First-principles data

Compound, Case, Theory, Remark, Result
the reaction NH2NH* → NH2N* + H* on Mo(321), -, harmonic transition-state theory on r2SCAN+rVV10//rev-vdW-DF2, the same calculation in rev-vdW-DF2 missed its lab check on barriers, log₁₀ of the forward rate constant kf (s⁻¹) at 200 °C 5.7; log₁₀ of the forward rate constant kf (s⁻¹) at 300 °C 7.1; log₁₀ of the forward rate constant kf (s⁻¹) at 400 °C 8.0; log10 of the backward rate constant in site⁻¹ s⁻¹ at 300 °C and unit coverages -0.7
"H transfer from adsorbed SiH4 to the surface, leaving adsorbed SiH3, on Si-terminated C54-TiSi2(111) already bearing 4.4 CH3CH(CH3)O per square nanometer", 1.36 nm² cell, harmonic transition-state theory on RPBE//rev-vdW-DF2, "the surface itself rearranges; the layer rearranges into a lower form than its reference; an adsorbed state may be short-lived; it may split as it lands; the layer has a lower arrangement that the search missed; counts from the reactant's rearranged layer; the top may be too high, as its layer is in a higher form than the reactant's; the search may have missed a lower arrangement of the layer", log₁₀ of the forward rate constant kf (s⁻¹) at 200 °C -5.4; log₁₀ of the forward rate constant kf (s⁻¹) at 300 °C -2.8; log₁₀ of the forward rate constant kf (s⁻¹) at 400 °C -0.9
the reaction cyclo[C(CHCH)CHCHCHCHCH]* → cyclo[C(CHCH)CCHCHCHCH]* + H* on Ru(10-15), -, harmonic transition-state theory on r2SCAN+rVV10//rev-vdW-DF2, the same calculation in rev-vdW-DF2 missed its lab check on barriers, log₁₀ of the forward rate constant kf (s⁻¹) at 200 °C 7.1; log₁₀ of the forward rate constant kf (s⁻¹) at 300 °C 8.2; log₁₀ of the forward rate constant kf (s⁻¹) at 400 °C 9.0; log10 of the backward rate constant in site⁻¹ s⁻¹ at 300 °C and unit coverages 4.7
CO(ads) → C(ads) + O(ads) on Rh(111) covered with 4.0 C atoms nm⁻², 1.01 nm² cell, harmonic transition-state theory on r2SCAN+rVV10//rev-vdW-DF2, "the same calculation in rev-vdW-DF2 missed its lab check on clean surfaces' barriers; the layer rearranges into a higher form than its reference, and a lower one may exist; the slab's lower magnetic state isn't used", "log₁₀ of the forward rate constant kf (s⁻¹) at 200 °C -23.8; log₁₀ of the forward rate constant kf (s⁻¹) at 300 °C -17.6; log₁₀ of the forward rate constant kf (s⁻¹) at 400 °C -13.2; log10 of the backward rate constant in site⁻¹ s⁻¹ at 300 °C and unit coverages -2.5; log10 γ (reaction probability per gas-phase collision with the surface, no blocking by the layer, 300 °C) -15.8"
MoNI2* + H* → MoNI* + HI* on the Mo/N-terminated β-Mo2N(001) surface, -, harmonic transition-state theory on r2SCAN+rVV10//rev-vdW-DF2, "the same calculation in rev-vdW-DF2 missed its lab check on barriers; only an estimate, as no saddle converged", "log10 of the forward rate constant in s⁻¹ at 200 °C, per site at unit coverages -8.7; log10 of the forward rate constant in s⁻¹ at 300 °C, per site at unit coverages -5.0; log10 of the forward rate constant in s⁻¹ at 400 °C, per site at unit coverages -2.4; log10 of the backward rate constant in site⁻¹ s⁻¹ at 300 °C and unit coverages 12.1"
reaction H2O* + I* → HI* + OH* on the Al/Ni-terminated NiAl(110) surface, -, harmonic transition-state theory on RPBE//rev-vdW-DF2, -, "log10 of the forward rate constant in s⁻¹ at 200 °C, per site at unit coverages 0.5; log10 of the forward rate constant in s⁻¹ at 300 °C, per site at unit coverages 2.5; log10 of the forward rate constant in s⁻¹ at 400 °C, per site at unit coverages 3.9; log10 of the backward rate constant in site⁻¹ s⁻¹ at 300 °C and unit coverages 9.9"
reaction AlH(iPr-amd)* → AlH* + iPr-amd* on Al/Co-terminated CoAl(110), "iPr-amd: N,N'-diisopropylacetamidinate", harmonic transition-state theory on rev-vdW-DF2, this method missed its lab check on barriers; a much lower path may exist; DFT didn't follow the whole path, log₁₀ of the forward rate constant kf (s⁻¹) at 200 °C -14.8; log₁₀ of the forward rate constant kf (s⁻¹) at 300 °C -10.4; log₁₀ of the forward rate constant kf (s⁻¹) at 400 °C -7.4; log10 of the backward rate constant in site⁻¹ s⁻¹ at 300 °C and unit coverages 1.4
SiHF2* → SiHF* + F* on the Si-terminated NiSi2(111) surface, -, harmonic transition-state theory on RPBE//rev-vdW-DF2, -, log₁₀ of the forward rate constant kf (s⁻¹) at 200 °C 1.1; log₁₀ of the forward rate constant kf (s⁻¹) at 300 °C 3.0; log₁₀ of the forward rate constant kf (s⁻¹) at 400 °C 4.4; log10 of the backward rate constant in site⁻¹ s⁻¹ at 300 °C and unit coverages 4.1
cyclo[CCHCH(O)CHCH]_ads → cyclo[CCCH(O)CHCH]_ads + H_ads at the iridium (211) surface, -, harmonic transition-state theory on rev-vdW-DF2, this method missed its lab check on barriers, log₁₀ of the forward rate constant kf (s⁻¹) at 200 °C 7.2; log₁₀ of the forward rate constant kf (s⁻¹) at 300 °C 8.3; log₁₀ of the forward rate constant kf (s⁻¹) at 400 °C 9.1; log10 of the backward rate constant in site⁻¹ s⁻¹ at 300 °C and unit coverages 4.5
Al(CH3O)I* → Al(CH3O)* + I* on the Al-terminated Al3Ta(110) surface, -, harmonic transition-state theory on optB88-vdW//rev-vdW-DF2, the same calculation in rev-vdW-DF2 missed its lab check on barriers; the surface itself rearranges, log₁₀ of the forward rate constant kf (s⁻¹) at 200 °C 4.3; log₁₀ of the forward rate constant kf (s⁻¹) at 300 °C 5.7; log₁₀ of the forward rate constant kf (s⁻¹) at 400 °C 6.7
the reaction H2* + F* → HF* + H* on Si-terminated tetragonal MoSi2(112), -, harmonic transition-state theory on optB88-vdW//rev-vdW-DF2, the same calculation in rev-vdW-DF2 missed its lab check on barriers, "log10 of the forward rate constant in s⁻¹ at 200 °C, per site at unit coverages -8.8; log10 of the forward rate constant in s⁻¹ at 300 °C, per site at unit coverages -5.7; log10 of the forward rate constant in s⁻¹ at 400 °C, per site at unit coverages -3.5; log10 of the backward rate constant in site⁻¹ s⁻¹ at 300 °C and unit coverages 5.9"
elementary step CH3CH(CH3)NCH* → CH3C(CH3)NCH* + H* at the Ni/Si-terminated (111) surface of NiSi, -, harmonic transition-state theory on optB88-vdW//rev-vdW-DF2, the same calculation in rev-vdW-DF2 missed its lab check on barriers, log₁₀ of the forward rate constant kf (s⁻¹) at 200 °C 2.9; log₁₀ of the forward rate constant kf (s⁻¹) at 300 °C 4.5; log₁₀ of the forward rate constant kf (s⁻¹) at 400 °C 5.7; log10 of the backward rate constant in site⁻¹ s⁻¹ at 300 °C and unit coverages 2.8
elementary step CH3CH* + O* → CH2CH* + OH* on Ni(111), -, harmonic transition-state theory on rev-vdW-DF2, this method missed its lab check on barriers, "log10 of the forward rate constant in s⁻¹ at 200 °C, per site at unit coverages 1.1; log10 of the forward rate constant in s⁻¹ at 300 °C, per site at unit coverages 3.1; log10 of the forward rate constant in s⁻¹ at 400 °C, per site at unit coverages 4.6; log10 of the backward rate constant in site⁻¹ s⁻¹ at 300 °C and unit coverages 4.6"